DFT results

Calculations on Pb₂RbBr₅ [I4/mcm, #140] with r²SCAN+rVV10 yield a band centre from the valence band top (filled shells, Br 4p) of -1.36 eV. Calculations on Ag2SiTeS4 [P1] with r²SCAN+rVV10 yield a mean Bader basin volume (Ag) of 19.9 Å³, a mean Bader basin volume (Si) of 5.8 Å³, a mean Bader basin volume (Te) of 26.2 Å³ and a mean Bader basin volume (S) of 25.5 Å³.